Computed values

We ran r2SCAN+rVV10 on trigonal ordered Hf0.5Zr0.5S2 (space group P3m1) and found that its electron effective mass m* is 0.72 m_0. We ran EAM (force field) on PtNi2Cu4 (space group R3m) (remark: without LO-TO splitting) and found that its highest Γ-point phonon frequency is 290 1/cm. When trigonal Ir2TlGe2 (space group P-3m1) is calculated with PET-OMat-S (machine-learned potential), the c44 is 31.83 GPa. We ran DFT (PBE) on hexagonal HfMoN2 (space group P-6m2) (-3% [1-100] uniaxial strain) and found that its unit cell dimension a is 2.899 Å, its unit-cell edge length c is 5.854 Å, its ρ_calc is 11.56 g/cm3, its average distance from each atom to its closest neighbor is 2.182 Å, its shortest N nearest-neighbour distance is 2.145 Å and its maximum first-shell bond length around nitrogen is 2.321 Å.